At the SevenNet-0 (machine-learned potential) level, a 2D sheet of GeSe (+2.4% uniaxial strain along a shortest lattice vector, other dimensions held) shows an E_strained − E_unstrained of 2.546 meV/atom and a 2D uniaxial stress σ (positive in tension) of 0.795 N/m.
According to PBE+D3, Sb2Se2Te [R-3m] (+2% biaxial strain in the (0001) plane) has an E_strained − E_unstrained of 5.588 meV/atom and a mean biaxial stress (tension positive) of 1.519 GPa.
At the PET-OMat-S (machine-learned potential) level, WTi2VO8 [C2/m, monoclinic] (+1% biaxial strain in the (010) plane, other dimensions held) shows an E_strained − E_unstrained of 2.880 meV/atom and a mean biaxial stress (tension positive) of 4.004 GPa.
At the PBEsol level, MgZnSiO4 [Imma, orthorhombic] (+2.4% uniaxial strain along [001]) shows an E_strained − E_unstrained of 3.430 meV/atom and a uniaxial tensile stress (negative in compression) of 4.900 GPa.
According to rigid-ion Morse (force field), Ba2SnTiO6 [Fm-3m, cubic] (+2% biaxial strain in the (001) plane) has an E_strained − E_unstrained of 7.581 meV/atom and a mean biaxial stress (tension positive) of 4.383 GPa.
According to PBE+D4, Bi2Sb2Se3Te3 [Cm] (+3.38% shear strain between [001] and [010]) has an E_strained − E_unstrained of 3.167 meV/atom and a shear stress component of 0.976 GPa.
According to PET-MAD-S 1.6 (machine-learned potential), K2LiVS4 [Fddd, orthorhombic] (+2% biaxial strain in the (001) plane) has an E_strained − E_unstrained of 2.314 meV/atom and a mean biaxial stress (tension positive) of 0.691 GPa.
According to rev-vdW-DF2, PbZnO2 [P4mm, tetragonal] (+2.4% uniaxial strain along [110], other dimensions held) has an E_strained − E_unstrained of 5.105 meV/atom and a uniaxial tensile stress (negative in compression) of 4.407 GPa.
According to MACE-MPA-0 (machine-learned potential), Ga3Al3NAs5 [Pmm2] (+0.8% biaxial strain in the (001) plane) has an E_strained − E_unstrained of 0.719 meV/atom and a mean biaxial stress (tension positive) of 0.670 GPa.
According to Stillinger-Weber (force field), 10H-ZnS (-1.2% uniaxial strain along [0001]) has an E_strained − E_unstrained of 0.572 meV/atom and a uniaxial tensile stress (negative in compression) of -0.804 GPa.
According to PBE, InCu7O4 [C2/m] (+2.25% biaxial strain in the (001) plane, other dimensions held) has an E_strained − E_unstrained of 5.121 meV/atom and a mean biaxial stress (tension positive) of 3.304 GPa.
According to EAM (force field), CoNiCu2 [Pmm2] (+1% uniaxial strain along [001]) has an E_strained − E_unstrained of 0.643 meV/atom and a uniaxial tensile stress (negative in compression) of 1.770 GPa.